1. BaGeTeO6 [P-31c, no. 163]: r2SCAN shifted to the HSE06 gap direct-transition absorption onset at α = 1 × 10⁴ cm⁻¹ 5.62 eV, calculated onset energy in excess of the band gap Eg 0.57 eV, direct-transition absorption onset at α = 10 × 10⁴ cm⁻¹ 5.89 eV, direct-transition absorption coefficient α(589 nm) 0.00 per μm, ideal solar conversion efficiency of a 0.5 micron thick PV cell without phonon-assisted absorption 0.0 %
2. BSeF [P3m1, no. 156]: r2SCAN+rVV10 shifted to the HSE06 gap direct-transition absorption onset at α = 1 × 10⁴ cm⁻¹ 5.08 eV, calculated onset energy in excess of the band gap Eg 1.03 eV, direct-transition absorption onset at α = 10 × 10⁴ cm⁻¹ 5.15 eV, direct-transition absorption coefficient α(589 nm) 0.00 per μm, ideal solar conversion efficiency of a 0.5 micron thick PV cell without phonon-assisted absorption 0.0 %
3. ordered Mg0.5Zn0.5S [Cm, no. 8]: r2SCAN shifted to the HSE06 gap direct-transition absorption onset at α = 1 × 10⁴ cm⁻¹ 3.86 eV, calculated onset energy in excess of the band gap Eg 0.02 eV, direct-transition absorption onset at α = 10 × 10⁴ cm⁻¹ 4.89 eV, direct-transition absorption coefficient α(589 nm) 0.00 per μm, ideal solar conversion efficiency of a 0.5 micron thick PV cell without phonon-assisted absorption 0.1 %
4. C4H12N2O8P2Zn2 [P-1, no. 2]: r2SCAN+rVV10 shifted to the HSE06 gap direct-transition absorption onset at α = 1 × 10⁴ cm⁻¹ 6.83 eV, calculated onset energy in excess of the band gap Eg 0.66 eV, direct-transition absorption onset at α = 10 × 10⁴ cm⁻¹ 7.38 eV, direct-transition absorption coefficient α(589 nm) 0.00 per μm, ideal solar conversion efficiency of a 0.5 micron thick PV cell without phonon-assisted absorption 0.0 %
5. LiZn2ReN4 [Pmn21]: r2SCAN shifted to the HSE06 gap direct-transition absorption onset at α = 1 × 10⁴ cm⁻¹ 3.37 eV, calculated onset energy in excess of the band gap Eg 0.36 eV, direct-transition absorption onset at α = 10 × 10⁴ cm⁻¹ 3.44 eV, direct-transition absorption coefficient α(589 nm) 0.00 per μm, ideal solar conversion efficiency of a 0.5 micron thick PV cell without phonon-assisted absorption 1.6 %
6. NpYCa2O6 [R3, no. 146]: r2SCAN shifted to the HSE06 gap direct-transition absorption onset at α = 1 × 10⁴ cm⁻¹ 3.25 eV, calculated onset energy in excess of the band gap Eg 0.09 eV, direct-transition absorption onset at α = 10 × 10⁴ cm⁻¹ 5.43 eV, direct-transition absorption coefficient α(589 nm) 0.00 per μm, ideal solar conversion efficiency of a 0.5 micron thick PV cell without phonon-assisted absorption 1.9 %
7. Sc2YIO8 [Cmmm, no. 65]: r2SCAN shifted to the HSE06 gap direct-transition absorption onset at α = 1 × 10⁴ cm⁻¹ 3.77 eV, calculated onset energy in excess of the band gap Eg 0.48 eV, direct-transition absorption onset at α = 10 × 10⁴ cm⁻¹ 4.97 eV, direct-transition absorption coefficient α(589 nm) 0.00 per μm, ideal solar conversion efficiency of a 0.5 micron thick PV cell without phonon-assisted absorption 0.7 %
8. K3H2Cl [P-3m1, no. 164]: r2SCAN+rVV10 shifted to the HSE06 gap direct-transition absorption onset at α = 1 × 10⁴ cm⁻¹ 4.95 eV, calculated onset energy in excess of the band gap Eg 0.11 eV, direct-transition absorption onset at α = 10 × 10⁴ cm⁻¹ 5.04 eV, direct-transition absorption coefficient α(589 nm) 0.00 per μm, ideal solar conversion efficiency of a 0.5 micron thick PV cell without phonon-assisted absorption 0.0 %
9. C4H7Al3FN2O12P3 [P-1, no. 2]: r2SCAN+rVV10 shifted to the HSE06 gap direct-transition absorption onset at α = 1 × 10⁴ cm⁻¹ 6.26 eV, calculated onset energy in excess of the band gap Eg 0.12 eV, direct-transition absorption onset at α = 10 × 10⁴ cm⁻¹ 6.28 eV, direct-transition absorption coefficient α(589 nm) 0.00 per μm, ideal solar conversion efficiency of a 0.5 micron thick PV cell without phonon-assisted absorption 0.0 %
10. ULaCa2S6 [R3, no. 146]: r2SCAN+rVV10 shifted to the HSE06 gap direct-transition absorption onset at α = 1 × 10⁴ cm⁻¹ 3.36 eV, calculated onset energy in excess of the band gap Eg 0.54 eV, direct-transition absorption onset at α = 10 × 10⁴ cm⁻¹ 3.45 eV, direct-transition absorption coefficient α(589 nm) 0.00 per μm, ideal solar conversion efficiency of a 0.5 micron thick PV cell without phonon-assisted absorption 2.5 %
11. VTaO4 [I4_1md, no. 109]: r2SCAN+U shifted to the HSE06 gap direct-transition absorption onset at α = 1 × 10⁴ cm⁻¹ 2.85 eV, calculated onset energy in excess of the band gap Eg 0.04 eV, direct-transition absorption onset at α = 10 × 10⁴ cm⁻¹ 2.93 eV, direct-transition absorption coefficient α(589 nm) 0.00 per μm, ideal solar conversion efficiency of a 0.5 micron thick PV cell without phonon-assisted absorption 5.9 %
12. CsNaZn3O4 [Cm]: r2SCAN shifted to the HSE06 gap direct-transition absorption onset at α = 1 × 10⁴ cm⁻¹ 3.17 eV, calculated onset energy in excess of the band gap Eg 0.03 eV, direct-transition absorption onset at α = 10 × 10⁴ cm⁻¹ 4.16 eV, direct-transition absorption coefficient α(589 nm) 0.00 per μm, ideal solar conversion efficiency of a 0.5 micron thick PV cell without phonon-assisted absorption 3.0 %
13. AcAmZr2O7 [Imma]: r2SCAN shifted to the HSE06 gap direct-transition absorption onset at α = 1 × 10⁴ cm⁻¹ 3.36 eV, calculated onset energy in excess of the band gap Eg 0.15 eV, direct-transition absorption onset at α = 10 × 10⁴ cm⁻¹ 3.40 eV, direct-transition absorption coefficient α(589 nm) 0.00 per μm, ideal solar conversion efficiency of a 0.5 micron thick PV cell without phonon-assisted absorption 1.4 %
14. C13H11F6N4P [P2_1/m, no. 11]: r2SCAN+rVV10 shifted to the HSE06 gap direct-transition absorption onset at α = 1 × 10⁴ cm⁻¹ 4.38 eV, calculated onset energy in excess of the band gap Eg 0.02 eV, direct-transition absorption onset at α = 10 × 10⁴ cm⁻¹ 4.39 eV, direct-transition absorption coefficient α(589 nm) 0.00 per μm, ideal solar conversion efficiency of a 0.5 micron thick PV cell without phonon-assisted absorption 0.0 %
15. DyGdRb2O4 [P-3m1, no. 164]: r2SCAN shifted to the HSE06 gap (remark: 4f levels left out) direct-transition absorption onset at α = 1 × 10⁴ cm⁻¹ 5.36 eV, calculated onset energy in excess of the band gap Eg 0.17 eV, direct-transition absorption onset at α = 10 × 10⁴ cm⁻¹ 5.67 eV, direct-transition absorption coefficient α(589 nm) 0.00 per μm, ideal solar conversion efficiency of a 0.5 micron thick PV cell without phonon-assisted absorption 0.0 %
16. UKBr6 [Cc, no. 9]: r2SCAN+rVV10 shifted to the HSE06 gap direct-transition absorption onset at α = 1 × 10⁴ cm⁻¹ 3.49 eV, calculated onset energy in excess of the band gap Eg 0.58 eV, direct-transition absorption onset at α = 10 × 10⁴ cm⁻¹ 3.62 eV, direct-transition absorption coefficient α(589 nm) 0.00 per μm, ideal solar conversion efficiency of a 0.5 micron thick PV cell without phonon-assisted absorption 1.4 %
17. SmO2H2F [P2_1/m, no. 11]: r2SCAN shifted to the HSE06 gap (remark: 4f levels left out) direct-transition absorption onset at α = 1 × 10⁴ cm⁻¹ 6.42 eV, calculated onset energy in excess of the band gap Eg 0.05 eV, direct-transition absorption onset at α = 10 × 10⁴ cm⁻¹ 8.41 eV, direct-transition absorption coefficient α(589 nm) 0.00 per μm, ideal solar conversion efficiency of a 0.5 micron thick PV cell without phonon-assisted absorption 0.0 %
18. C4H10Cl2N10Zn [C2/c]: r2SCAN+rVV10 shifted to the HSE06 gap direct-transition absorption onset at α = 1 × 10⁴ cm⁻¹ 5.75 eV, calculated onset energy in excess of the band gap Eg 0.02 eV, direct-transition absorption onset at α = 10 × 10⁴ cm⁻¹ 5.75 eV, direct-transition absorption coefficient α(589 nm) 0.00 per μm, ideal solar conversion efficiency of a 0.5 micron thick PV cell without phonon-assisted absorption 0.0 %
19. C12H12CrO6 [R3c, no. 161]: r2SCAN+rVV10 shifted to the HSE06 gap direct-transition absorption onset at α = 1 × 10⁴ cm⁻¹ 4.58 eV, calculated onset energy in excess of the band gap Eg 0.00 eV, direct-transition absorption onset at α = 10 × 10⁴ cm⁻¹ 4.58 eV, direct-transition absorption coefficient α(589 nm) 0.00 per μm, ideal solar conversion efficiency of a 0.5 micron thick PV cell without phonon-assisted absorption 0.0 %
20. Cs4US8C8N8 [P4/n, no. 85]: r2SCAN+rVV10 shifted to the HSE06 gap direct-transition absorption onset at α = 1 × 10⁴ cm⁻¹ 2.96 eV, calculated onset energy in excess of the band gap Eg 0.02 eV, direct-transition absorption onset at α = 10 × 10⁴ cm⁻¹ 4.17 eV, direct-transition absorption coefficient α(589 nm) 0.00 per μm, ideal solar conversion efficiency of a 0.5 micron thick PV cell without phonon-assisted absorption 1.6 %
21. Tc2CaO8 [P-3m1, no. 164]: r2SCAN+rVV10 shifted to the HSE06 gap direct-transition absorption onset at α = 1 × 10⁴ cm⁻¹ 4.61 eV, calculated onset energy in excess of the band gap Eg 0.06 eV, direct-transition absorption onset at α = 10 × 10⁴ cm⁻¹ 4.70 eV, direct-transition absorption coefficient α(589 nm) 0.00 per μm, ideal solar conversion efficiency of a 0.5 micron thick PV cell without phonon-assisted absorption 0.0 %
22. MnGdCsO3 [Cmcm, no. 63]: r2SCAN+U shifted to the HSE06 gap direct-transition absorption onset at α = 1 × 10⁴ cm⁻¹ 3.68 eV, calculated onset energy in excess of the band gap Eg 0.65 eV, direct-transition absorption onset at α = 10 × 10⁴ cm⁻¹ 4.65 eV, direct-transition absorption coefficient α(589 nm) 0.00 per μm, ideal solar conversion efficiency of a 0.5 micron thick PV cell without phonon-assisted absorption 0.6 %
23. C10H8N2O2S [P-1, no. 2]: r2SCAN+rVV10 shifted to the HSE06 gap direct-transition absorption onset at α = 1 × 10⁴ cm⁻¹ 3.78 eV, calculated onset energy in excess of the band gap Eg 0.12 eV, direct-transition absorption onset at α = 10 × 10⁴ cm⁻¹ 3.99 eV, direct-transition absorption coefficient α(589 nm) 0.00 per μm, ideal solar conversion efficiency of a 0.5 micron thick PV cell without phonon-assisted absorption 0.3 %
24. Mn2BaO4 [P2_1/m, no. 11]: r2SCAN+U shifted to the HSE06 gap direct-transition absorption onset at α = 1 × 10⁴ cm⁻¹ 3.78 eV, calculated onset energy in excess of the band gap Eg 0.73 eV, direct-transition absorption onset at α = 10 × 10⁴ cm⁻¹ 4.87 eV, direct-transition absorption coefficient α(589 nm) 0.00 per μm, ideal solar conversion efficiency of a 0.5 micron thick PV cell without phonon-assisted absorption 1.2 %
25. Sr3YCrO6 [R-3c]: r2SCAN+U shifted to the HSE06 gap direct-transition absorption onset at α = 1 × 10⁴ cm⁻¹ 4.75 eV, calculated onset energy in excess of the band gap Eg 0.08 eV, direct-transition absorption onset at α = 10 × 10⁴ cm⁻¹ 4.84 eV, direct-transition absorption coefficient α(589 nm) 0.00 per μm, ideal solar conversion efficiency of a 0.5 micron thick PV cell without phonon-assisted absorption 0.0 %
26. huntite-type YSc3B4O12: r2SCAN shifted to the HSE06 gap direct-transition absorption onset at α = 1 × 10⁴ cm⁻¹ 6.82 eV, calculated onset energy in excess of the band gap Eg 0.24 eV, direct-transition absorption onset at α = 10 × 10⁴ cm⁻¹ 7.16 eV, direct-transition absorption coefficient α(589 nm) 0.00 per μm, ideal solar conversion efficiency of a 0.5 micron thick PV cell without phonon-assisted absorption 0.0 %
27. K2CrH2F8 [P21/c]: r2SCAN+U shifted to the HSE06 gap direct-transition absorption onset at α = 1 × 10⁴ cm⁻¹ 3.55 eV, calculated onset energy in excess of the band gap Eg 0.07 eV, direct-transition absorption onset at α = 10 × 10⁴ cm⁻¹ 5.25 eV, direct-transition absorption coefficient α(589 nm) 0.00 per μm, ideal solar conversion efficiency of a 0.5 micron thick PV cell without phonon-assisted absorption 0.4 %
28. BeLi2GeO4 [I-4, no. 82]: r2SCAN shifted to the HSE06 gap direct-transition absorption onset at α = 1 × 10⁴ cm⁻¹ 6.56 eV, calculated onset energy in excess of the band gap Eg 0.03 eV, direct-transition absorption onset at α = 10 × 10⁴ cm⁻¹ 6.95 eV, direct-transition absorption coefficient α(589 nm) 0.00 per μm, ideal solar conversion efficiency of a 0.5 micron thick PV cell without phonon-assisted absorption 0.0 %
29. C13H10ClNO [P-1, no. 2]: r2SCAN+rVV10 shifted to the HSE06 gap direct-transition absorption onset at α = 1 × 10⁴ cm⁻¹ 4.07 eV, calculated onset energy in excess of the band gap Eg 0.05 eV, direct-transition absorption onset at α = 10 × 10⁴ cm⁻¹ 4.12 eV, direct-transition absorption coefficient α(589 nm) 0.00 per μm, ideal solar conversion efficiency of a 0.5 micron thick PV cell without phonon-assisted absorption 0.0 %
30. USrRbBr6 [P-31c, no. 163]: r2SCAN+U shifted to the HSE06 gap direct-transition absorption onset at α = 1 × 10⁴ cm⁻¹ 3.30 eV, calculated onset energy in excess of the band gap Eg 0.01 eV, direct-transition absorption onset at α = 10 × 10⁴ cm⁻¹ 3.59 eV, direct-transition absorption coefficient α(589 nm) 0.00 per μm, ideal solar conversion efficiency of a 0.5 micron thick PV cell without phonon-assisted absorption 1.8 %
31. PbN2H6F2 [C2/m, no. 12]: r2SCAN+rVV10 shifted to the HSE06 gap direct-transition absorption onset at α = 1 × 10⁴ cm⁻¹ 4.79 eV, calculated onset energy in excess of the band gap Eg 0.48 eV, direct-transition absorption onset at α = 10 × 10⁴ cm⁻¹ 5.39 eV, direct-transition absorption coefficient α(589 nm) 0.00 per μm, ideal solar conversion efficiency of a 0.5 micron thick PV cell without phonon-assisted absorption 0.0 %
32. Rb2Ga2Sb2O7 [P-3m1]: r2SCAN shifted to the HSE06 gap direct-transition absorption onset at α = 1 × 10⁴ cm⁻¹ 4.75 eV, calculated onset energy in excess of the band gap Eg 0.19 eV, direct-transition absorption onset at α = 10 × 10⁴ cm⁻¹ 4.85 eV, direct-transition absorption coefficient α(589 nm) 0.00 per μm, ideal solar conversion efficiency of a 0.5 micron thick PV cell without phonon-assisted absorption 0.0 %